Calculated properties

Formula & Space group & Method & Magnetic moment [μ_B/atom] \\
\hline
tetragonal hafnium zirconate & I$\bar{4}$m2 & r2SCAN meta-GGA & 0.0 \\